isolated slab with 6 metal-atom layers built from bulk P42/nmc Hf₀.₅Zr₀.₅O₂ in the (110) orientation, indexed on a 3.6 × 3.6 × 5.2 Å cell, Hf and Zr in alternate planes, with 2 HCl taken up on each face per 26 Å² cell
functional: r²SCAN+rVV10
remark: not checked against measurements; it may have no barrier to the lower form; only metastable
magnitude of the in-plane cation–anion polar displacement at the film center: 0.062 Å
absolute out-of-plane polar displacement of the cations with respect to the anions at mid-film: 0.000 Å